Calculated properties

r2SCAN predicts that Cu2 Na1 Nb1 S4 in #40 has a band center of the strongest IR absorption of 457 cm^-1, an integrated intensity of the strongest infrared absorption band of 209 km/mol, a total integrated IR intensity of 1102 km/mol and a frequency of the highest polar LO mode of 471 cm^-1.
r²SCAN+rVV10 and r²SCAN gives Ca4 Se3 Te1 in #13 a band center of the strongest IR absorption of 162 cm^-1, an integrated intensity of the strongest infrared absorption band of 469 km/mol, a total integrated IR intensity of 2343 km/mol and a frequency of the highest polar LO mode of 261 cm^-1.